First-principles data

Task: estimate the DFT (r2SCAN) result for a Zn atom (bonded to 4 O; 2.44 Å from the defect) at interstitial H (charge -1; as a hydroxyl; nearest metals Zn at 2.2 Å, Zn at 2.4 Å, Zn at 2.4 Å, Zn at 2.4 Å and Zn at 2.8 Å) in amorphous ternary oxide containing gallium and zinc in a mole ratio of 1 to 5 (remark: such values missed their lab check; a learned potential made the glass; it may ionize in a larger cell; metals trap two of the electrons, and in HSE06 such forms are almost never as stable as charge +1; includes a lasting rearrangement of the glass).
Answer: quadrupole coupling C_Q of ⁶⁷Zn -11.6 MHz and field-gradient asymmetry η 0.86

Q: What does r²SCAN with semicore states give for a Zn atom (bonded to 4 O at 1.92 to 2.00 Å) (the 3rd highest in coupling of 3 such) in amorphous In-Zn oxide (In:Zn = 1:5) (defect-free, quenched sample 6) (remark: such values missed their lab check; a learned potential made the glass)?
A: The quadrupole coupling C_Q of ⁶⁷Zn is -16.3 MHz.

Q: What does HSE06 on r²SCAN geometries give for a Zn atom (bonded to 4 O; 3.52 Å from the defect) at an O vacancy holding two H (charge +2; as one H on metal and a hydroxyl; the missing O was bonded to 1 Ga and 3 Zn; nearest metals Ga at 1.7 Å, Zn at 2.1 Å, Zn at 2.3 Å, Zn at 2.9 Å and Ga at 3.4 Å) in amorphous ternary oxide containing gallium and zinc in a mole ratio of 1 to 2 (remark: such values missed their lab check; a learned potential made the glass)?
A: The quadrupole coupling C_Q of ⁶⁷Zn is -27.9 MHz.

Task: estimate the DFT (r2SCAN) result for a Zn atom (bonded to 4 O; to 5 O without the defect; 3.86 Å from the defect) at an O vacancy holding one H (charge -1; as H on metal; the missing O was bonded to 3 In and 1 Zn; nearest metals In at 2.0 Å, In at 2.1 Å, Zn at 2.4 Å, Zn at 3.2 Å and Zn at 3.2 Å) in amorphous In-Ga-Zn oxide (In:Ga:Zn = 2:1:3) (remark: such values missed their lab check; a learned potential made the glass; it may ionize in a larger cell; metals trap two of the electrons, and in HSE06 such forms are almost never as stable as charge +1; includes a lasting rearrangement of the glass).
Answer: quadrupole coupling C_Q of ⁶⁷Zn 14.6 MHz and field-gradient asymmetry η 0.49